formula & space group & system & lab value & theory & result \\
\hline
Ti2N2ClBr & Pmm2 & - & - & HSE06 & calculated band gap 1.5 eV \\
rhombohedral ordered Cd$_{0.5}$Zn$_{0.5}$Te & R3m, rhombohedral & -3.6% isotropic strain within the (0001) plane & - & PET-OMat-S (machine-learned potential) & lowest optical phonon at the zone centre (negative if imaginary) 37.61 cm⁻¹ \\
Pb2ZrNbO6 & P4/mmm & -1.2% uniaxial strain along [100] & - & PBEsol & lattice constant c 4.096 Å; density 8.431 g/cm³; mean distance to the nearest neighbour 2.183 Å; shortest distance from Pb to its first shell of neighbours 2.858 Å; longest distance from Pb to its first shell of neighbours 2.921 Å; mean transverse strain 0.519 % \\
rock-salt silver chloride & - & - & density = 5.6 g/cm³ (cerargyrite), a = 5.55 Å (298 K) & PBEsol & density 5.896 g/cm³; mean distance to the nearest neighbour 2.723 Å; lattice constant a 5.445 Å; mean distance from the Ag site to its 6 nearest neighbours 2.723 Å \\